Simulation summary

Crystal; Symmetry; System; Theory; Remark; Result
neutral Be atom interacting with a neutral W atom in vacuum; -; lowest state found, referenced to the free atoms; scalar-relativistic PBE0; "not checked against measurements; lacks spin-orbit coupling, which matters here"; "interatomic potential at 0.7 Å 158.6 eV; interatomic potential at 0.8 Å 95.88 eV; interatomic potential at 0.9 Å 58.48 eV; interatomic potential at 1 Å 36.18 eV; interatomic potential at 1.1 Å 23.00 eV; interatomic potential at 1.2 Å 15.23 eV"
HBr* + * → Br* + H* on Si-terminated Mo5Si3(110), with * a surface site; -; -; RPBE//rev-vdW-DF2; "no saddle was found on the path; the top lies below the separated reactants or products"; "proposed-path barrier height above the adsorbed initial state -0.03 eV; highest energy on the proposed pathway, relative to the vapor-phase reactant 0.05 eV"
gas-phase reaction SiH3OCH3 → SiHOCH3 + H2; -; -; ωB97M(2)//PBE0-D3(BJ); the same calculation in ωB97M-V missed its lab check on main-group barriers; transition-state enthalpy relative to reactants at 298 K, one step 274.4 kJ mol⁻¹
ZnO (zinc oxide); -; V_O-V_O, total spin moment of 0 μB in the +2 charge state and 1 μB in the +1 charge state; HSE06 hybrid DFT; "one charge is never the lowest (negative U); such energies were too low in their lab check"; "optical ionization energy (vertical) for electron detrapping from charge +1 1.66 eV; photon energy of vertical emission on hole capture at charge +1, if radiative 0.89 eV"
polar orthorhombic (Pca21) HfO2 with Y on 6.25% of the cation sites and compensating vacancies on 1.56% of the O sites; -; film orientation (111), biaxial strain +3%, alloy model: one Hf30Y2O63 SQS, domain state: single, tensor axes: 1 = long axis, 3 = P direction from the fluorite reference; r2SCAN+rVV10; "not checked against measurements; functionals disagree widely"; e33 piezoelectric coefficient -2.06 C/m²
N at the S site of a free-standing 2H-phase Janus WSSe monolayer; -; -; HSE06 hybrid DFT; such sites, shapes and spins missed their lab check; "overall spin moment when the charge is +1 0.0 Bohr magnetons; d_NN(N–W), q = +1 1.98 Å; Bader (QTAIM) charge of the N atom, q = +1 -1.26 e; overall spin moment when the charge is 0 1 Bohr magnetons; d_NN(N–W), q = 0 2.00 Å; Bader (QTAIM) charge of the N atom, q = 0 -1.26 e"
Ru(10-11) with adsorbed CHCCH; -; -; RPBE//rev-vdW-DF2; the same calculation in rev-vdW-DF2 missed its lab check; formation energy with CH4(g) and H2(g) as reference states 3.37 eV
Mo(321) with adsorbed Mo(CO)5; -; -; rev-vdW-DF2; -; "shortest Mo-Mo bond length at the adsorbate/surface interface 2.79 Å; minimum adsorbate–surface C–Mo distance 2.17 Å; minimum adsorbate–surface O–Mo distance 2.12 Å; longest intra-adsorbate Mo-C bond length 2.21 Å; longest intra-adsorbate C-O bond length 1.42 Å"
hexagonal La2O3; -; point defect Cu_i; HSE06 hybrid DFT; -; "minimum Cu–O interatomic distance in charge state +3 1.82 Å; minimum Cu–O interatomic distance in charge state +2 1.92 Å; minimum Cu–O interatomic distance in charge state +1 2.09 Å; minimum Cu–O interatomic distance in charge state -1 2.53 Å"
SiH2* dissociation to SiH* and H* on NiSi(010) with mixed Ni/Si termination (indexed with b < a < c); -; -; RPBE//rev-vdW-DF2; not checked against measurements; reaction energy at infinite separation of the adsorbed species -0.17 eV
Chevrel-phase YMo6S8; R-3; r2SCAN-optimized geometry; HSE06 + Boltzmann transport with a constant mean free path; "the same calculation in r2SCAN missed its lab check; so anisotropic that a polycrystal's value can lie far from the mean"; "295 K ordinary Hall coeff. (low field, B along a, − for electrons, + for holes) 12.6 ×10⁻¹⁰ m³/C; ordinary weak-field Hall coefficient at 295 K with the field along the c axis (negative for electron-like carriers) 25.6 ×10⁻¹⁰ m³/C; ordinary Hall effect (OHE) coefficient averaged over orientations at 295 K (weak field, negative for electrons) 16.9 ×10⁻¹⁰ m³/C"
gaseous SnH3(OH); -; name: trihydrido(hydroxo)tin; ωB97M-V without VV10//ωB97X-D3(BJ); -; dipole moment μ 1.73 D
aqueous cleavage of the Si-C bond of Si(OH)3-CH2Cl (a cluster model of a low-k film, as made or after a plasma) by water; -; extra explicit H2O: 3, medium: pure water, mechanism: associative; ωB97M-V/C-PCM//B3LYP-D4; this method missed its lab check; "complexation free energy at 25 °C (reactant complex minus separated reactants) 8.1 kJ mol⁻¹; free energy ΔG of the reaction intermediate referenced to infinitely separated reactants (adduct, 25 °C) 56.4 kJ mol⁻¹; free energy of the second transition state (Si–C bond breaking, 2 hydrogen transfers) with respect to the isolated reactants at 25 °C 173.4 kJ mol⁻¹; G_rel of the product complex (25 °C, reference: infinitely separated reactants) -87.7 kJ mol⁻¹"
gas-phase electron–SnBr4 collision process yielding the SnBr3⁺ fragment ion, a neutral Br atom and 2 free electrons; -; -; PBE0-D3(BJ)//ωB97X-D3(BJ); not checked against measurements; thermodynamic threshold energy at 0 K 11.17 eV
gas-phase ligand exchange between SiHCl3 and AlCl3 to form SiCl4 and AlHCl2; -; -; CCSD(T)//ωB97X-D3(BJ); not checked against measurements; activation enthalpy ΔH‡ at 298 K for the singlet pathway from isolated reactants 90.9 kJ mol⁻¹
5-coordinated surface site of ScF3 (100); -; ligand transfer F* + Hacac → acac* + HF, which hands acac to a top Sc atom (originally bonded to 5 F), 1.62 nm² slab cell; ωB97M-V//r2SCAN+rVV10; "r2SCAN+rVV10 missed its lab check on barriers; a higher saddle may lie on the way; a lower path may exist"; "energy barrier from the adsorbed state 1.01 eV; apparent activation barrier relative to the separated reactants -0.93 eV; E_TS − E_products(ads) 0.95 eV; effective barrier including desorption, defined as the largest rise from any state to a later state 1.01 eV"